Calculated properties

We ran r²SCAN on tetragonal intermetallic YMg4Au2 (space group #136) and found that its ρλ along the worst axis is 17.4 ×10⁻¹⁶ Ω m².

When Pt12InSn3 (space group P4/mmm) is calculated with r²SCAN, the ρλ along the worst axis is 36.6 ×10⁻¹⁶ Ω m².

When tetragonal palladium indium bismuth telluride Pd7InBi2Te2 (space group #139) is calculated with r²SCAN, the ρλ along the worst axis is 45.2 ×10⁻¹⁶ Ω m².

When rhombohedral ordered MgTa0.25Nb0.75N2 (space group #166) is calculated with r²SCAN, the ρλ along the worst axis is 42.4 ×10⁻¹⁶ Ω m².

When hexagonal scandium magnesium boride ScMgB4 (space group #191) is calculated with r²SCAN, the ρλ along the worst axis is 28.8 ×10⁻¹⁶ Ω m².

When monoclinic intermetallic Sc2Mo (space group #12) is calculated with r²SCAN, the ρλ along the worst axis is 32.7 ×10⁻¹⁶ Ω m² and the current spin polarization is 6 %.

We ran r²SCAN on tetragonal thallium copper manganese sulfide TlCu2MnS4 (space group #121) and found that its ρλ along the worst axis is 36.3 ×10⁻¹⁶ Ω m² and its current spin polarization is 100 %.

We ran r²SCAN on orthorhombic scandium indium oxide Sc2InO (space group #63) and found that its ρλ along the worst axis is 49.9 ×10⁻¹⁶ Ω m².

We ran r²SCAN on orthorhombic intermetallic FeRh6Al5 (space group #65) and found that its ρλ along the worst axis is 42.3 ×10⁻¹⁶ Ω m².

We ran r²SCAN on tetragonal intermetallic Zr4ReZn3 (space group #123) and found that its ρλ along the worst axis is 56.5 ×10⁻¹⁶ Ω m².

We ran r²SCAN on tetragonal intermetallic Pd9AgZn2 (space group #123) and found that its ρλ along the worst axis is 10.3 ×10⁻¹⁶ Ω m².

We ran r²SCAN on LaMg3Rh (space group P21/m) and found that its ρλ along the worst axis is 31.4 ×10⁻¹⁶ Ω m².